At the PBEsol level, Si: silicon with 1 B added and 2 Si removed, structure 6e43d7 shows an energy from the start of -2.78 eV.